DFT results

Crystal; Space group; System; Functional; Result
Ge3C; R3m; -; PBEsol; "out-of-plane (c-axis) ρλ product 113.6 10⁻¹⁶ Ω m²; Poisson's ratio (Hill) 0.270; empirically estimated Vickers hardness 7.462 GPa; polycrystalline P-wave velocity 5.297 km/s; isotropic aggregate V_S 2.975 km/s; elastic-constant Debye temperature T_D 382.6 K"
Y-Ti-Hf-Ir compound YTiHfIr2; I-4m2; constrained to the YTiNbIr2 lattice; PBEsol; out-of-plane (c-axis) ρλ product 15.85 10⁻¹⁶ Ω m²
CaCd2GeSi; I4mm; -; PBEsol; out-of-plane (c-axis) ρλ product 9.400 10⁻¹⁶ Ω m²
Sr-Y-Ag compound SrYAg2; P4/mmm; constrained to the SrCaAg2 lattice; PBEsol; out-of-plane (c-axis) ρλ product 12.62 10⁻¹⁶ Ω m²